| Compound | Space group | Case | Functional | Remark | Result |
|---|---|---|---|---|---|
| K₂BaCd₂Te₄ | #2 | Cu substitutional on Cd (Cu(Cd)), 1 in 6 | r2SCAN | - | cell parameter a 4.590 Å; lattice parameter b 9.067 Å; unit-cell parameter c 9.391 Å; ΔV/V (per-atom volumes) -1.856 % |
| ordered MnNi₅Al₀.₅Ga₁.₅ | #38 | - | MACE-MPA-0 (machine-learned potential) | - | average volume per atom 11.9 Å³ per atom |
| Sc₂AsTe(112̄0) surface | #194 | 9.8 Å film | r2SCAN | - | electronic DOS in a window of about ±0.4 eV centered on the Fermi energy 0.502 states/eV per atom |
| strontium scandate | #63 | Y substitutional on Sr (Y(Sr)), 1 in 6 | HSE06 | - | ΔE_sub -0.25 eV |
| TbRuGa₃ | #221 | - | optPBE-vdW | - | electronic DOS in a window of about ±0.4 eV centered on the Fermi energy 1.041 states/eV per atom; spin polarization P close to the Fermi level -61.81 %; highest spin moment of any atom 5.724 μ_B |
| Ti₄CuGaN₂ | #187 | neutral Cu self-interstitial (Cuᵢ), 32-atom cell | r2SCAN | - | electronic DOS in a window of about ±0.4 eV centered on the Fermi energy 0.540 states/eV per atom |
| ordered Ba₀.₂₅Ca₀.₇₅Al₂ | #156 | Hf substitutional on Ca (Hf(Ca)) (next to 12 Al, 3 Ba and 1 Ca), 1 in 9 | vdW-DF-cx | - | electronic DOS in a window of about ±0.4 eV centered on the Fermi energy 0.501 states/eV per atom |
| La2Mo2O7 | I41/amd | Cl substituting for O (next to 2 Mo), 1 in 28 | PBEsol | - | electronic DOS in a window of about ±0.4 eV centered on the Fermi energy 0.296 states/eV per atom; spin polarization P close to the Fermi level 66.27 %; total spin magnetic moment of the cell 16.98 μ_B; highest spin moment of any atom 1.330 μ_B |
| GaAlBi2 | R3m | - | HSE12s | - | electronic DOS in a window of about ±0.4 eV centered on the Fermi energy 0.050 states/eV per atom |
| Y₄Bi₃PS₄ | #121 | - | r2SCAN | - | ΔH_f -1.53 eV per atom |
| CaMnCl₄ | - | Ga substitutional on Mn (Ga(Mn)) in a sheet, 1 in 6 | HSE06 | - | ionization potential 6.11 eV |
| Pd₂Au₈Al | #2 | neutral Au-site vacancy (V(Au)) (site 1 of 4), 33-atom cell, from the pure elements | PBEsol | - | E_f 0.89 eV |
| SrCaSn6 | R-3m | (0001) surface, 10.9 Å film | r2SCAN | - | electronic DOS in a window of about ±0.2 eV centered on the Fermi energy 0.406 states/eV per atom |
| ScW₂Fe₉ | #166 | neutral W-site vacancy (V(W)), 36-atom cell, from the pure elements | r2SCAN | doubtful | E_f 3.06 eV |
| ordered Hg₀.₅Zn₀.₅Se | #122 | - | BEEF-vdW | - | calculated gap between the highest occupied and lowest unoccupied levels 0.112 eV |
| Ta₃Cu | #223 | neutral Cu-site vacancy (V(Cu)), 32-atom cell | r2SCAN | - | average outward breathing displacement of the defect's nearest neighbours -0.015 Å; largest host-atom relaxation distance 0.027 Å |